Calculated properties

Crystal & Case & Theory & Remark & Quadrupole coupling constant C_Q of ¹¹⁵In [MHz] & EFG tensor asymmetry \\
\hline
reduced-density amorphous InGaZnO$_{4}$ (ρ = 4.75 g cm⁻³) & In atom (bonded to 5 O; 3.85 Å from the defect) at interstitial H (charge -1; as H on metal; nearest metals Ga at 1.5 Å, In at 3.0 Å, Ga at 3.2 Å, Ga at 3.4 Å and Ga at 3.5 Å) & DFT (r2SCAN) & such values missed their lab check, which had only other elements; a learned potential made the glass; usually not the lowest form at this charge & -244 & 0.75 \\